Simulation summary

With detailed balance with unit sticking on r²SCAN+rVV10//rev-vdW-DF2, we obtain for the SiH2F2/Mo(111) adsorption system (remark: the same calculation in rev-vdW-DF2 missed its lab check on binding energies; some starts fell apart, so it may be short-lived) a log10 of the desorption rate constant in s⁻¹ (200 °C) of -2.0, a log10 of the desorption rate constant in s⁻¹ (300 °C) of 1.2 and a log10 of the desorption rate constant in s⁻¹ (400 °C) of 3.4. Calculations on PhEt adsorbed on Ru(0001) (PhEt: ethylbenzene) with detailed balance with unit sticking on r²SCAN+rVV10//rev-vdW-DF2 (remark: the same calculation in rev-vdW-DF2 missed its lab check on binding energies) yield a log10 of the desorption rate constant in s⁻¹ (200 °C) of -14.4, a log10 of the desorption rate constant in s⁻¹ (300 °C) of -8.7 and a log10 of the desorption rate constant in s⁻¹ (400 °C) of -4.8.